Simulation summary

According to r²SCAN, the coherent twin boundary on (111) in AlN (F-43m) (a rotation twin, repeated every 36 Å) (remark: not checked against measurements; a shift away from the gap comes only from the repetition) has a theoretical band gap narrowing of 0.007 eV, a valence band edge relative to the perfect crystal's of 0.050 eV and a conduction band edge relative to the perfect crystal's of 0.042 eV.

At the TASK on r2SCAN geometries level, the (110) antiphase boundary in cubic GaAs (F-43m) (laterally shifted from the ideal geometry, 3% out-of-plane compression, constant-stress work term included, 29 Å between periodic faults) (remark: not checked against measurements) shows a theoretical band gap narrowing of 0.406 eV, a valence band edge relative to the perfect crystal's of 0.303 eV and a conduction band edge relative to the perfect crystal's of -0.103 eV.

At the TASK on r2SCAN geometries level, the IDB*-type inversion domain boundary on the (10-10) plane of hexagonal ZnS (P6$_{3}$mc) (with a lateral rigid-body shift off the ideal structure, periodically repeated every 30 Å) (remark: not checked against measurements; a shift away from the gap comes only from the repetition) shows a theoretical band gap narrowing of -0.020 eV, a valence band edge relative to the perfect crystal's of 0.000 eV and a conduction band edge relative to the perfect crystal's of 0.020 eV.

At the TASK on r2SCAN geometries level, the inclusion of four hexagonally stacked layers on (111) in SiC (F-43m) (both faces together, repeated every 55 Å) (remark: not checked against measurements; not converged with the faults' spacing) shows a theoretical band gap narrowing of 0.168 eV, a valence band edge relative to the perfect crystal's of 0.159 eV and a conduction band edge relative to the perfect crystal's of -0.010 eV.

At the HSE06 on r2SCAN geometries level, the IDB*-type inversion domain boundary on the (10-10) plane of hexagonal GaP (P6$_{3}$mc) (periodic images 30 Å apart) (remark: not checked against measurements; a shift away from the gap comes only from the repetition) shows a theoretical band gap narrowing of -0.004 eV, a valence band edge relative to the perfect crystal's of -0.013 eV and a conduction band edge relative to the perfect crystal's of -0.009 eV.

According to HSE06 on r2SCAN geometries, the deformation-type intrinsic stacking fault (I2) on (0001) in hexagonal InN (P6$_{3}$mc) (ε$_{⊥}$ = −3% (tension positive), energies as enthalpies at the resulting constant normal stress, period 50 Å) (remark: not checked against measurements) has a theoretical band gap narrowing of 0.077 eV, a valence band edge relative to the perfect crystal's of 0.030 eV, a conduction band edge relative to the perfect crystal's of -0.047 eV and a theoretical band gap without the fault of 0.820 eV.

At the r²SCAN level, the hexagonal stacking inclusion, four layers thick, on (111) in cubic BeTe (F-43m) (two interfaces together, periodic repeat of 52 Å) (remark: not checked against measurements; a shift away from the gap comes only from the repetition) shows a theoretical band gap narrowing of 0.001 eV, a valence band edge relative to the perfect crystal's of 0.042 eV and a conduction band edge relative to the perfect crystal's of 0.040 eV.

According to TASK on r2SCAN geometries, the (111) ISF in cubic InAs (F-43m) (in-plane biaxial strain of +2% (positive = tensile), periodic array with 49 Å spacing) (remark: not checked against measurements; a shift away from the gap comes only from the repetition) has a theoretical band gap narrowing of -0.004 eV, a valence band edge relative to the perfect crystal's of 0.003 eV and a conduction band edge relative to the perfect crystal's of 0.007 eV.

According to r²SCAN, the intrinsic stacking fault on (111) in CdTe (F-43m) (under 2% compressive biaxial strain in the plane, repeated every 42 Å) (remark: not checked against measurements; a shift away from the gap comes only from the repetition) has a theoretical band gap narrowing of -0.005 eV, a valence band edge relative to the perfect crystal's of 0.003 eV and a conduction band edge relative to the perfect crystal's of 0.008 eV.

According to r²SCAN, the twin-like I3 (T2) stacking fault on (0001) planes in hexagonal GaN (P6$_{3}$mc) (periodic images 52 Å apart) (remark: not checked against measurements) has a theoretical band gap narrowing of 0.063 eV, a valence band edge relative to the perfect crystal's of 0.033 eV and a conduction band edge relative to the perfect crystal's of -0.030 eV.

At the r²SCAN level, the shifted antiphase boundary on (110) in BP (F-43m) (repeated every 30 Å) (remark: not checked against measurements) shows a theoretical band gap narrowing of 0.175 eV, a valence band edge relative to the perfect crystal's of 0.150 eV and a conduction band edge relative to the perfect crystal's of -0.025 eV.

At the TASK on r2SCAN geometries level, the twin-like I3 (T2) stacking fault on (0001) planes in hexagonal Ge (P6$_{3}$/mmc) (periodic images 53 Å apart) (remark: not checked against measurements; a shift away from the gap comes only from the repetition) shows a theoretical band gap narrowing of -0.027 eV, a valence band edge relative to the perfect crystal's of -0.019 eV and a conduction band edge relative to the perfect crystal's of 0.009 eV.

At the HSE06 on r2SCAN geometries level, the (0001) extrinsic stacking fault in hexagonal ZnO (P6$_{3}$mc) (periodic images 50 Å apart) (remark: may be wrong, to judge by measurements) shows a theoretical band gap narrowing of 0.108 eV, a valence band edge relative to the perfect crystal's of 0.060 eV and a conduction band edge relative to the perfect crystal's of -0.048 eV.

According to r²SCAN, the (110) antiphase boundary in cubic BN (F-43m) (after in-plane translation away from the ideal configuration, under 2% in-plane biaxial compression, one fault every 30 Å) (remark: not checked against measurements) has a theoretical band gap narrowing of 1.172 eV, a valence band edge relative to the perfect crystal's of 1.135 eV and a conduction band edge relative to the perfect crystal's of -0.037 eV.

At the HSE06 on r2SCAN geometries level, the (111) ISF in cubic BAs (F-43m) (ε$_{⊥}$ = −3% (tension positive), energies as enthalpies at the resulting constant normal stress, period 46 Å) (remark: not checked against measurements; a shift away from the gap comes only from the repetition) shows a theoretical band gap narrowing of -0.032 eV, a valence band edge relative to the perfect crystal's of -0.020 eV and a conduction band edge relative to the perfect crystal's of 0.012 eV.

At the r²SCAN level, the inversion domain boundary of the type IDB* on (10-10) in BeO (P63mc) (under 2% compressive biaxial strain in the plane, repeated every 30 Å) (remark: not checked against measurements) shows a theoretical band gap narrowing of 0.054 eV, a valence band edge relative to the perfect crystal's of 0.038 eV and a conduction band edge relative to the perfect crystal's of -0.016 eV.